Computed values

1. InCrO₂ (R3̄m): PBEsol (remark: doubtful) density of states within about 0.2 eV of the Fermi level 0.321 states/eV per atom
2. SrCaCoMoO₆ (I4̄): PBEsol (remark: doubtful: the cell and its end members may not have kept one structure) energy of mixing from Sr2CoMoO6 and Ca2CoMoO6 in the I4/m structure 3.864 meV/atom
3. Fe₈Al₂Si (C2/m), (001) face, film thickness 15.8 Å: SevenNet-0 (machine-learned potential) surface energy 2.18 J/m²
4. Sc₂InN (Cmcm): PBEsol bulk modulus 107 GPa
5. MgTi₅ (P6̄m2), Ti(Mg)×, Ti-rich environment, 24 atoms per supercell: r2SCAN defect formation energy 0.15 eV
6. Rh₂Ge, (100)-oriented film, film thickness ~11 Å: LDA calculated band gap 0.00 eV
7. GaSF (Pnnm), two-dimensional (2D) nanosheet, 4-layer: rVV10 electron affinity 5.54 eV
8. RaCoO₆At (P312), (112̄0) face, film thickness 10.4 Å: LDA ionization potential 5.37 eV
9. Y₂BiO₂ (I4/mmm), In(Bi), 20% In-doped: HSE06 density of states within about 0.4 eV of the Fermi level 0.141 states/eV per atom
10. ordered Ba₁.₅Sr₀.₅VO₄ (Amm2): HSE06 net moment 0.14 μB per atom
11. MgTa3Fe8 (P3m1), neutral Ta vacancy (next to 12 Fe and 4 Ta), 36-atom cell: PBEsol (remark: doubtful: the cells may be in different spin or electronic states, so their differences needn't come from the stated change) net spin moment of the cell 24.54 μB
12. SrPdAl₃ (I4mm), (100) face, film thickness 13.0 Å: mBEEF (remark: doubtful: it includes the strain energy of another functional's geometry) surface energy 1.05 J/m²
13. Sr₂Fe₂OSe₂F₂ (I4/mmm): r2SCAN+rVV10 largest spin moment on one atom 3.436 μB
14. HgZn₂S₃ (P2₁), Li(Hg), 1/4 substitution: LDA (remark: doubtful: it includes the strain energy of another functional's geometry) substitution energy -1.19 eV
15. ordered Hf₀.₅Zr₀.₅SiSe₄ (I4̄): PET-OMat-S (machine-learned potential) bulk modulus 77 GPa
16. ordered CsSrP₀.₅As₀.₅ (P4mm): HSE06 calculated widest gap near the Fermi level 1.721 eV, calculated gap between filled and empty levels 1.721 eV
17. InBiTe₂ (R3m), (112̄0) face, film thickness 6.6 Å: TASK ionization potential 4.45 eV
18. Rb2LiCrI6 (P-3m1): r2SCAN+SOC largest spin moment on one atom 3.200 μB, largest orbital moment on one atom, in size 0.055 μB
19. HfAu₂ (I4/mmm), V(Au)×, 27-atom supercell: r2SCAN mean outward shift of the defect site's first shell of neighbours -0.049 Å, largest shift of a host atom 0.162 Å
20. ordered Cd₀.₅Hg₀.₅S (I4̄2d), (110) face, film thickness 4.1 Å: PBEsol calculated band gap 1.59 eV
21. ordered Cd₀.₈Hg₀.₂S₀.₈Se₀.₂ (R3m): PBEsol hole mass (harmonic mean over directions) 0.166 m_e
22. BaAuZn₂Si (I4mm): r2SCAN+SOC volume 21.3 Å³ per atom
23. Pt5Al (P4/mmm): PET-OMat-S (machine-learned potential) (remark: without LO-TO splitting) top optical phonon 337 cm⁻¹
24. Y₄PtAl₃ (Pmm2), V(Al)× (site 1 of 3), 32-atom supercell: PBEsol density of states within about 0.4 eV of the Fermi level 0.862 states/eV per atom